PET-OMat-S (machine-learned potential) run on HfRuNiSi2 (hafnium ruthenium nickel silicide) in I-4m2 finished: energy of formation = -0.72 eV per atom